Calculated properties

## Mn2Nb3Si [Fd-3m]
GGA-PBE results
lattice constant a: 11.26 Å

## ordered Al2Se1.5Te1.5 [P2/m], biaxial ε_∥ = -0.5%, (001) plane
PBE+D3(BJ) results
volume: 24 Å³/atom